Simulation summary

We ran ωB97M-V/SMD//B3LYP-D4 with no outer waters on the [ZnF(H$_2$O)$_5$]⁺ cation in water (octahedral, singlet) and found that its Wiberg bond order from Zn to F is 0.17 and its Wiberg bond order from Zn to water is 0.10.